Simulation summary

1. gold (Au) (space group Fm-3m, cubic), bound vacancy–oxygen pair, O coordinated by 3 Au: r²SCAN d_min(O-Au) 2.17 Å, distance from O to the nearest ideal Au lattice site (vacant) 1.27 Å